Calculated properties

## PbMnI4 (R-3m), +1% biaxial strain in the (0001) plane, other dimensions held
PBE+D3(BJ) results
highest spin moment of any atom: 4.484 Bohr magnetons
energy difference ΔE with respect to the unstrained lattice: 1.051 meV/atom
average in-plane stress (tensile positive): 0.452 GPa